First-principles data

aqueous [VCl2(H2O)4]⁺, octahedral, triplet / ωB97M-V/SMD//B3LYP-D4 with no outer waters / lowest V–Cl WBI: 0.58 / largest WBI among the V–Cl bonds: 0.59 / lowest V–OH2 Wiberg bond index: 0.34 / V–H₂O Wiberg bond order (highest value): 0.37